Simulation summary

r²SCAN+rVV10 predicts that In4GaAl3Te8I4Br4 (P3m1) has a volume of 35.9 Å³/atom.
G0W0@r²SCAN predicts that MgCu₃H (No. 221) has a lifetime of electrons at 2 eV by G0W0 of 17.4 fs, an inelastic mean free path of electrons at 2 eV by G0W0 of 17.1 nm, an inelastic mean free path of electrons at 5 eV by G0W0 of 2.6 nm, a lifetime of holes at 2 eV by G0W0 of 16.6 fs and an inelastic mean free path of holes at 2 eV by G0W0 of 6.4 nm.
BEEF-vdW gives BaRe₂Os₄B₂ (No. 139) a net magnetic moment of 0.00 μB/atom.
r2SCAN gives Pd₃PtHg₄ (No. 139) a net magnetic moment of 0.00 μB/atom.